At the DFT-PBEsol level, BaPdSnSi2 (I4mm) shows a density of states within about 0.4 eV of the Fermi energy of 0.339 states/eV per atom.

Experiment gives CoFe (Pm-3m) an ordered moment of 2.8 μB (for Fe, ordered alloy, approximate, neutron diffraction and magnetization). At the DFT-r2SCAN level, B2 CoFe shows a density of states within about 0.4 eV of the Fermi energy of 0.411 states/eV per atom, a spin polarisation near the Fermi level of -35.82 % and a maximum site-projected spin moment of 3.092 Bohr magnetons.

At the HISS level, Mg substituting for Ag in CaAu10Ag2 (P-1) (1 in 4) shows a density of states within about 0.4 eV of the Fermi energy of 0.223 states/eV per atom.

At the DFT-HSE06 level, a neutral Cu vacancy (10-fold site) in La2Cu6P3 (P31m) (33-atom cell) shows a density of states within about 0.4 eV of the Fermi energy of 0.308 states/eV per atom.

According to WC, TlSe-type GaInSe$_{2}$ has a density of states within about 0.4 eV of the Fermi energy of 0.146 states/eV per atom.

At the DFT-HSE06 level, CaCuMg (P31m) shows a density of states within about 0.4 eV of the Fermi energy of 0.490 states/eV per atom.

According to DFT-PBEsol, the point defect Ge$_{\mathrm{i}}^{0}$ in Ge$_{4}$IrPt$_{3}$Sr$_{2}$ (P$\bar{4}$m2) (30-atom host supercell) has a density of states within about 0.4 eV of the Fermi energy of 0.427 states/eV per atom.

At the vdW-DF-C09 level, the point defect Ge$_{\mathrm{Si}}$ in Al$_{6}$CoSi$_{2}$ (P$\bar{6}$2m) (Ge doping level: 8.33%) shows a density of states within about 0.4 eV of the Fermi energy of 0.262 states/eV per atom.

At the MS1 level, the point defect Bi$_{\mathrm{Pd}}$ in kotulskite (palladium monotelluride) (P6$_{3}$/mmc) (Bi doping level: 6.25%) shows a density of states within about 0.4 eV of the Fermi energy of 0.517 states/eV per atom.

At the r²SCAN+D3(BJ)-ATM level, Au$_{3}$BaO$_{6}$Sr$_{2}$ (C2/m) shows a density of states within about 0.4 eV of the Fermi energy of 1.118 states/eV per atom and an enthalpy of mixing ΔH$_{mix}$ from the R$\bar{3}$m end members BaAuO$_{2}$ and SrAuO$_{2}$ of 2.019 meV atom⁻¹.

At the WC level, the point defect Sn$_{\mathrm{V}}$ in Rh$_{3}$V (Pm$\bar{3}$m) (on 1 of 8 sublattice sites) shows a density of states within about 0.4 eV of the Fermi energy of 0.763 states/eV per atom.

At the DFT-PBEsol level, Ti3NbC2N2 (Pm) shows a density of states within about 0.4 eV of the Fermi energy of 0.349 states/eV per atom.

According to DFT-r2SCAN, the point defect Al$_{\mathrm{Pt}}$ (next to 11 Cu and 1 Pt) in Cu$_{8}$Pt$_{3}$ (C2/m) (on 1 of 9 sublattice sites) has a density of states within about 0.4 eV of the Fermi energy of 0.330 states/eV per atom.

At the DFT-PBEsol level, B$_{4}$Co$_{2}$V (Immm) shows a density of states within about 0.4 eV of the Fermi energy of 0.413 states/eV per atom.

According to HSE12s, As substituting for P (next to 3 Mo and 3 Ta) in TaNbMo4P6 (P-6m2) (1 in 18) has a density of states within about 0.4 eV of the Fermi energy of 0.368 states/eV per atom.

According to DFT-PBEsol, the point defect V$_{\mathrm{Mo}}^{0}$ in MoN$_{6}$Nb$_{2}$Zr$_{3}$ (P$\bar{6}$m2) (48-atom host supercell) has a density of states within about 0.4 eV of the Fermi energy of 0.408 states/eV per atom.

According to DFT-r2SCAN, the point defect Ag$_{\mathrm{Pt}}$ (next to 8 Al and 2 Cu) in Al$_{8}$CuPt$_{2}$Rh (P422) (on 1 of 4 sublattice sites) has a density of states within about 0.4 eV of the Fermi energy of 0.397 states/eV per atom.

At the HSEsol level, the point defect Pb$_{\mathrm{In}}$ (5-fold site) in Au$_{4}$Ba$_{2}$In$_{3}$Sb (C222) (on 1 of 9 sublattice sites) shows a density of states within about 0.4 eV of the Fermi energy of 0.424 states/eV per atom.

According to DFT-PBEsol, Al$_{2}$Cu$_{2}$FeHf$_{2}$Pd (Pmm2) has a density of states within about 0.4 eV of the Fermi energy of 0.545 states/eV per atom and a maximum site-projected spin moment of 1.316 Bohr magnetons.

At the DFT-r2SCAN level, AgAlPtRu (F$\bar{4}$3m) shows a density of states within about 0.4 eV of the Fermi energy of 0.830 states/eV per atom.

According to TM, the point defect Lu$_{\mathrm{Yb}}$ in C14 Os$_{2}$Yb (on 1 of 12 sublattice sites) (remark: doubtful: the cell isn't fully relaxed) has a density of states within about 0.4 eV of the Fermi energy of 0.943 states/eV per atom.

According to r²SCAN+SOC, the point defect Sb$_{\mathrm{P}}$ (site 3 of 5) in Mo$_{8}$P$_{5}$ (Pm) (on 1 of 10 sublattice sites) has a density of states within about 0.4 eV of the Fermi energy of 0.590 states/eV per atom.

At the rMS-RPBEl level, the point defect Ga$_{\mathrm{Nb}}^{0}$ in GaNb$_{2}$Zn$_{3}$ (R$\bar{3}$m) (24-atom host supercell) shows a density of states within about 0.4 eV of the Fermi energy of 0.449 states/eV per atom.

According to rVV10, the point defect Sn$_{\mathrm{In}}$ in InIr$_{2}$U$_{2}$ (P4/mbm) (on 1 of 6 sublattice sites) has a density of states within about 0.4 eV of the Fermi energy of 2.059 states/eV per atom, a spin polarisation near the Fermi level of 53.49 %, a M$_{tot}$ per cell of 17.9 Bohr magnetons and a maximum site-projected spin moment of 1.403 Bohr magnetons.

At the DFT-PBEsol level, the point defect Hg$_{\mathrm{In}}$ (site 1 of 3) in GaIn$_{6}$Sb$_{7}$ (C2/m) (on 1 of 18 sublattice sites) shows a density of states within about 0.4 eV of the Fermi energy of 0.571 states/eV per atom.

According to SOGGA, full-Heusler AlCo$_{2}$Mn has a density of states within about 0.4 eV of the Fermi energy of 0.715 states/eV per atom, a spin polarisation near the Fermi level of 68.29 % and a maximum site-projected spin moment of 2.596 Bohr magnetons.

At the DFT-HSE06 level, a neutral Ge-on-Si antisite in Zr4GeSi (P4/mcc) (24-atom cell) shows a density of states within about 0.4 eV of the Fermi energy of 0.388 states/eV per atom.

According to DFT-HSE06, AuCa$_{2}$CuP$_{2}$ (P$\bar{6}$m2) has a density of states within about 0.4 eV of the Fermi energy of 0.161 states/eV per atom.

According to r²SCAN+SOC, AuGeY (Cmcm) has a density of states within about 0.4 eV of the Fermi energy of 0.361 states/eV per atom.

At the DFT-r2SCAN level, the point defect Cd$_{\mathrm{Sc}}$ in Rh$_{9}$Sc$_{2}$W (P4/mmm) (on 1 of 8 sublattice sites) shows a density of states within about 0.4 eV of the Fermi energy of 0.801 states/eV per atom.

According to DFT-r2SCAN, Mg substituting for In (next to 9 In) in CoIn8 (P31m) (1 in 24) has a density of states within about 0.4 eV of the Fermi energy of 0.506 states/eV per atom.

At the DFT-r2SCAN level, the point defect Au$_{\mathrm{Cu}}$ (site 1 of 2) in luzonite (AsCu$_{3}$S$_{4}$) (on 1 of 12 sublattice sites) shows a density of states within about 0.4 eV of the Fermi energy of 0.191 states/eV per atom.